{"compound": "monoclinic hafnium(IV) oxide", "system": "Ti_Hf-Zr_Hf pair, charge -2, spin 1, about C1 symmetry, nucleus: Ti with 7 O at 2.14 to 2.34 Å, part of the defect and with the most spin", "method": "HSE06", "remark": "transition-metal guests' couplings missed their lab check; much of the isotropic part may be the PAW potential's error; the orbital term is left out, and may be large", "isotropic ⁴⁷Ti hyperfine coupling a [MHz]": 40.5}
{"compound": "amorphous-phase InGaZnO4", "system": "O atom (bonded to 1 Ga and 2 Zn; to 2 Ga and 2 Zn without the defect; 2.00 Å from the defect) at an O vacancy with one H 2.3 Å away (charge +1; as H on metal; the missing O was bonded to 1 In, 1 Ga and 2 Zn; the metals nearest to the vacant site are Ga at 2.0 Å, Zn at 2.2 Å, Zn at 2.4 Å, In at 3.0 Å and Ga at 3.1 Å)", "method": "HSE06 on r2SCAN geometries", "remark": "such values missed their lab check; a learned potential made the glass", "quadrupole coupling C_Q of ¹⁷O [MHz]": 5.43}
{"compound": "2H-moly disulfide", "space_group": "P6_3/mmc, No. 194", "system": "Ni_i defect", "method": "HSE06", "remark": "a lower state may be missing; this method missed its lab check on levels", "zero phonon line (electron capture at charge +1) [eV]": 0.87, "classical barrier to nonradiative capture (electron capture at charge +1) [eV]": 0.78, "emission peak if radiative (electron capture at charge +1) [eV]": 0.71}
{"compound": "gallium monophosphide", "system": "Re_Ga defect, total magnetic moment 0 μB for q = 0 and 1 μB for q = -1", "method": "HISS + one-dimensional multiphonon theory with HSE06 coupling", "remark": "from an extrapolated curve; such values missed their lab check badly, and real capture can be far faster", "direct multiphonon capture cross-section at 300 K (electron capture at charge 0) [cm²]": 1.2e-16}